Computed values

- NbNi [#123]: PET-OMat-S (machine-learned potential) volume 14.4 Å³ per atom
- CaLaNi2Si4 [Amm2]: SevenNet-l3i5 (machine-learned potential) volume 17.5 Å³ per atom
- Pb2Cd2SSe3 [R3m]: PBEsol theoretical smallest direct gap 0.595 eV
- F₆GaV [#148]: CHGNet 0.3.0 (machine-learned potential) (remark: without LO-TO splitting) highest zone-center phonon frequency 545 cm⁻¹